GGA-PBE gives PbSn2In3Li2 (Pmmm, #47) (under biaxial strain of +1.5% in the (001) plane) a lattice constant a of 4.601 Å, a lattice constant b of 4.787 Å, a lattice constant c of 9.153 Å, a density of 6.613 g/cm³, a mean distance to the nearest neighbour of 3.223 Å and a shortest distance from Pb to its first shell of neighbours of 3.308 Å.
r²SCAN gives SnSi2C3 (P63mc, #186) an elastic constant C13 of 58.07 GPa, an elastic constant C33 of 479.9 GPa, an elastic constant C44 of 117.5 GPa, a Poisson's ratio (Hill average) of 0.195, a Vickers hardness (empirical estimate) of 21.71 GPa and a longitudinal speed of sound in a polycrystal of 8.890 km/s.
CHGNet 0.3.0 (machine-learned potential) gives Bi2BAlO6 (P4/mmm, #123) a lowest optical phonon at the zone centre (negative if imaginary) of -838.2 cm⁻¹.
SCAN predicts that YSc2N3 (P-3m1, #164) has a calculated smallest direct gap of 1.178 eV.